Calculated properties

Calculations on an a-SiO2/largely crystalline HfO2 stack with a dipole layer of ScO_x, 3.6×10¹⁴ cations cm⁻² with r²SCAN (remark: a learned potential made the glass; this method failed its lab check) yield a threshold voltage shift of -0.007 V, a thickness added by the inserted layer of 1.052 Å and an E_form per cation w.r.t. crystalline oxide of 0.165 eV. Calculations on the cubic AlP(110)/cubic PbS(100) interface with r2SCAN+rVV10 yield a work of separation per unit area of 0.66 J m⁻², a shortest interatomic distance across the interface of 2.27 Å and an interface dipole potential step ΔV of 1.34 eV. With r²SCAN, we obtain for amorphous Sn0.8Si0.2O2 deposited on GaN (remark: a learned potential made the glass) a gate dielectric density of 5.012 g/cm^3 and a relative permittivity of the insulating film at optical frequencies of 3.361. Calculations on the cubic InSb(110)/cubic CeO2(110) interface with r2SCAN+rVV10 yield a work of separation per unit area of 0.42 J m⁻², a shortest interatomic distance across the interface of 2.04 Å and an interface dipole potential step ΔV of 0.63 eV. Calculations on Im-3m Fe(110) on F-43m SiC(110) with r2SCAN+rVV10 (remark: this method failed a lab check: work of separation) yield a work of separation per unit area of 3.80 J m⁻². With r2SCAN+rVV10 with HSE06 band edges, we obtain for the hexagonal InGaO3(10-10)/trigonal BiPO4(0001) heterojunction a valence-band edge of InGaO3 above that of BiPO4 of -0.62 eV. With r2SCAN with HSE06 band edges, we obtain for Cr3Ir/amorphous SiO2 (remark: a learned potential made the glass; doubtful) a Φ_Bp of 4.991 eV. With a dielectric-dependent hybrid+SOC, we obtain for Sr0.5Pb0.5TiO3/KNbO3 on PrScO3(001) (remark: this method failed a lab check: barrier for electrons) a conduction-band edge of KNbO3 above that of Sr0.5Pb0.5TiO3 of -0.550 eV. With r²SCAN, we obtain for MoNi4 on CdZnTe2(001) an interface energy per unit area of 1.16 J m⁻². Calculations on B_Si at the WSi2(110)/Si(111) interface (1.95 x 10^14 cm^-2) with r²SCAN (remark: the contact is strongly strained; a lone dopant may differ; an idealized interface; this method failed its lab check) yield a relative energy E_rel on an interior Si lattice site (main interface site taken as zero) of 1.39 eV, an E(Si site, 6th atomic layer of Si) − E(main interface site) of 1.24 eV, an energy at the substitutional site in the third Si atomic layer relative to the main interface site of 0.93 eV, a ΔE (substituting for Si in Si atomic layer 2, relative to the main interface site) of 0.54 eV, a total energy with the impurity replacing Si in the first atomic layer of WSi2 minus that with it at the main interface site of 0.00 eV and a substitutional site energy on the Si site at the interface, relative to the main interface site of 0.24 eV. Calculations on the orthorhombic ZrSi(001)/monoclinic HgCdO2(100) interface with r2SCAN+rVV10 yield a shortest interatomic distance across the interface of 1.69 Å and an interface dipole potential step ΔV of -0.91 eV. With r2SCAN+rVV10 with HSE06 band edges, we obtain for hexagonal NiSb(10-11) deposited on cubic SiC2N4(110) (remark: this method failed a lab check: a barrier's change between two metals on one substrate) a Φ_Bn of 3.36 eV and a Φ_Bp of 2.20 eV. With r2SCAN+rVV10, we obtain for bilayer Ta2MoS6 (remark: this method failed a lab check: work of separation) a separation energy per unit area of 0.363 J m⁻². Calculations on the hexagonal Sc5Si3(10-10)/orthorhombic PbZrO3(100) interface with r2SCAN+rVV10 yield a shortest interatomic distance across the interface of 1.86 Å and an interface dipole potential step ΔV of -0.01 eV. With r2SCAN with HSE06 band edges, we obtain for Eu/AlGaSb2(001) (remark: this method failed a lab check: a barrier's change between two contacts on one III–V crystal; this method failed a lab check: a barrier's change between two nitrides or other such compounds on Si or Ge) a Φ_Bn of -0.01 eV and a Φ_Bp of 0.86 eV. With r²SCAN, we obtain for Hf2Pd on β-Ga2O3(001) an interface energy per unit area of -3.94 J m⁻². Calculations on CuZn(110) on CaWO4(001) (scheelite structure) with r2SCAN+rVV10 yield an equilibrium interfacial distance d_0 of 2.40 Å. With r2SCAN+rVV10, we obtain for the tetragonal Zr5Te4(110)/rhombohedral InGaZnO4(11-20) interface (remark: this method failed a lab check: work of separation) a work of separation per unit area of 1.29 J m⁻². With r2SCAN+rVV10 with HSE06 band edges, we obtain for I-43d Sc4C3(100) on I-42m Zr3GeO8(001) a valence-band edge of Sc4C3 above that of Zr3GeO8 of 4.00 eV and a conduction-band edge of Sc4C3 above that of Zr3GeO8 of -0.74 eV. With r2SCAN+rVV10, we obtain for R3m NiS(02-21) on P213 RuSi(110) (remark: this method failed a lab check: work of separation) a work of separation per unit area of 2.15 J m⁻². Calculations on the hexagonal Ti2AlC(0001)/rhombohedral Mo3Te4(10-11) interface with r2SCAN+rVV10 yield a work of separation per unit area of 2.53 J m⁻², a shortest interatomic distance across the interface of 2.57 Å and a work function difference (Ti2AlC minus Mo3Te4) of -0.31 eV. With r2SCAN+rVV10 with HSE06 band edges, we obtain for the tetragonal AgGaS2(110)/rhombohedral KHoS2(10-11) heterojunction (remark: 4f levels left out) a valence-band edge of AgGaS2 above that of KHoS2 of 0.47 eV and a conduction-band edge of AgGaS2 above that of KHoS2 of -0.44 eV. Calculations on the TiSi2(010) [Cmcm]/tetragonal NbO2(101) interface with r2SCAN+rVV10 yield a shortest interatomic distance across the interface of 1.78 Å and an interface dipole potential step ΔV of -0.04 eV. With r2SCAN with HSE06 band edges, we obtain for ZrGa/GaAs(001) (remark: this method failed its lab check) a Φ_Bn of 0.61 eV and a Φ_Bp of 0.61 eV.